Simulation summary

r²SCAN gives Sr3EuO4 (space group Pm-3m) a net magnetic moment μ of 0.9 μB/atom.
r²SCAN predicts that Th3RuPt2Al3 (space group P-62m) has an average volume per atom of 21 A^3/atom.